Simulation summary

HSE06 on r²SCAN geometries gives an In atom (neighbours O at 2.11, 2.13, 2.14 and 2.22 Å; nearest metal Ga at 3.14 Å; 1.69 Å from the defect) with the most spin in its sphere at an O vacancy with one H 3.5 Å away (charge 0; as H on metal; the missing O was bonded to 1 In, 1 Ga and 2 Zn; the metals nearest to the vacant site are In at 1.7 Å, In at 2.2 Å, In at 2.3 Å, Zn at 2.9 Å and Ga at 3.4 Å) in amorphous oxide with a metal composition of In:Ga:Zn = 4:2:3 (remark: not checked against measurements; a learned potential made the glass; this method's Ga and In couplings were 30 to 70% too small in two measured radicals; the isotropic part lacks core polarization; this form is never the stable one in HSE06) an isotropic part of the ¹¹⁵In hyperfine tensor of 2384 MHz, a principal hyperfine parameter A_ii of ¹¹⁵In (smallest in magnitude) of 2297 MHz, a principal ¹¹⁵In hyperfine coupling constant of intermediate magnitude of 2299 MHz and a principal ¹¹⁵In hyperfine coupling constant of greatest magnitude of 2558 MHz.

r2SCAN gives an In atom (neighbours O at 2.08, 2.14, 2.16, 2.21, 2.41 and 2.43 Å; nearest metal Ga at 3.08 Å; 5.07 Å from the defect) at an O vacancy with one H 3.4 Å away (charge 0; as H on metal; the missing O was bonded to 2 In and 2 Ga; the metals nearest to the vacant site are In at 2.2 Å, In at 2.3 Å, Zn at 2.4 Å, In at 2.7 Å and Ga at 3.2 Å) in amorphous oxide with a metal composition of In:Ga:Zn = 2:3:1 (remark: not checked against measurements; a learned potential made the glass; this method's Ga and In couplings were 30 to 70% too small in two measured radicals; the isotropic part lacks core polarization; this form is never the stable one in HSE06) an isotropic part of the ¹¹⁵In hyperfine tensor of 108 MHz, a principal hyperfine parameter A_ii of ¹¹⁵In (smallest in magnitude) of 107 MHz, a principal ¹¹⁵In hyperfine coupling constant of intermediate magnitude of 108 MHz and a principal ¹¹⁵In hyperfine coupling constant of greatest magnitude of 110 MHz.